DFT results

| crystal | space group | system | method | density of states N(E) averaged over approximately E_F ± 0.4 eV [states/eV per atom] |
|---|---|---|---|---|
| InSn3Te4 | P4/mmm | neutral In vacancy, 32-atom cell | rev-vdW-DF2 | 0.273 |